DFT results

compound; symmetry; method; shear elastic modulus [GPa]; modulus of elasticity in tension [GPa]; measured
rhombohedral molybdenum disulfide; -; r2SCAN+D4; 38; 92; MoS2 (phase not stated): Young's modulus = 270 GPa (ultrathin 2D layer)
Ag₄Mg₈ZnAl₃Te₁₆; #115; r²SCAN; 11; 30; -
Nd4SmTbTa2N8; C2/m; r²SCAN; 108; 269; -
ScGaTeO₆; #150; r2SCAN+rVV10; 86; 225; -
Rb₅Li₄CuMg₂Zn₃TeS₉; #44; r2SCAN+rVV10; 20; 51; -
Tl₆Ti₂O₇; #148; r2SCAN+rVV10; 20; 51; -
Ti₂MoCo₆Ni₃; #160; r²SCAN; 108; 279; -
Sc₂Zr₆N₇; #225; r²SCAN; 141; 351; -
Pd₃Hg; #139; r²SCAN; 35; 99; -
Ba₅Zr₄O₁₂; #139; GGA-PBEsol; 68; 172; -
SrCuGe; P63/mmc; r²SCAN; 28; 72; -
PbCdO3·H2O; Amm2; r²SCAN; 35; 92; -
Rh₂PtSn; #166; r²SCAN; 76; 206; -
Ge₂Si; #51; r²SCAN; 60; 144; -
HfSnS₃; #62; r2SCAN+rVV10; 21; 53; -
WReCo₂B₂; #31; r²SCAN; 199; 504; -